{"compound": "Ge(100)-(2×1), with one SH and one H on each dimer, and every SH on the same side of the row", "system": "recoil ejection of SH from the surface, outward momentum normal to the surface imparted to the entire SH moiety, attached via 1 S–Ge bond with its S lying 0.23 Å beneath the topmost atom, 1.28 nm² simulation cell, 0 K", "method": "r2SCAN", "remark": "Bader's method divides the host's own bonds unreliably", "mean Bader charge of the Ge bonded to it (before the kick) [e]": 0.32}